α-cristobalite SiO2(101) slab bearing 4.9 single silanols (≡Si-OH) per square nanometer of surface, band of the bend of OH bonded to Si (mixed with the Si-O stretch of OH bonded to Si; motion of the slab's own bonds; one mode per cell) at the reacting site before the step O-H* + InMe3 → O-InMe2* + CH4, 1.6 nm² surface cell by PBEsol (remark: such values missed their lab check in r2SCAN+rVV10) -> harmonic wavenumber 991 1/cm